According to PBEsol+DMFT, Co1 Ge1 Mn2 (F4̄3m) (-2% biaxial strain in the (001) plane) has a largest long-lived d-shell local moment in the paramagnetic state of 3.312 Bohr magnetons and an instantaneous d-shell moment (maximum over sites) of 3.520 Bohr magnetons.

According to PBEsol+DMFT, Hf2 S6 Ti1 (P3̄m1) (+1% biaxial strain in the (0001) plane) has a largest long-lived d-shell local moment in the paramagnetic state of 0.000 Bohr magnetons and an instantaneous d-shell moment (maximum over sites) of 1.415 Bohr magnetons.

According to PBEsol+DMFT, Cr1 Mo3 Ru2 (R3̄m) (-2.4% biaxial strain in the (11-20) plane) has a largest long-lived d-shell local moment in the paramagnetic state of 0.187 Bohr magnetons, an instantaneous d-shell moment (maximum over sites) of 1.899 Bohr magnetons and a quasiparticle mass enhancement 1/Z of 1.190.

According to PBEsol+DMFT, D019 Fe₃Sn (P6₃/mmc) (+1.8% shear strain between [11-20] and [0001]) has a largest long-lived d-shell local moment in the paramagnetic state of 1.904 Bohr magnetons and an instantaneous d-shell moment (maximum over sites) of 2.389 Bohr magnetons.

According to PBEsol+DMFT, NbGa3 (I4/mmm) (+1.6% uniaxial strain along [001], other dimensions held) has a largest long-lived d-shell local moment in the paramagnetic state of 0.070 Bohr magnetons, an instantaneous d-shell moment (maximum over sites) of 1.715 Bohr magnetons and a quasiparticle mass enhancement 1/Z of 1.090.

At the PBEsol+DMFT level, C4 Cr2 Mo1 Si1 (P3m1) (on the lattice of Ti2SiMoC4) shows a largest long-lived d-shell local moment in the paramagnetic state of 1.963 Bohr magnetons and an instantaneous d-shell moment (maximum over sites) of 2.579 Bohr magnetons.

At the PBEsol+DMFT level, Fe1 Pd1 Re1 (P3m1) (on the lattice of ReFeNi) shows a largest long-lived d-shell local moment in the paramagnetic state of 0.574 Bohr magnetons, an instantaneous d-shell moment (maximum over sites) of 1.928 Bohr magnetons and a quasiparticle mass enhancement 1/Z of 1.512.

At the PBEsol+DMFT level, VPtGa (F-43m) (on the lattice of TaPtGa) shows a largest long-lived d-shell local moment in the paramagnetic state of 0.197 Bohr magnetons and an instantaneous d-shell moment (maximum over sites) of 2.025 Bohr magnetons.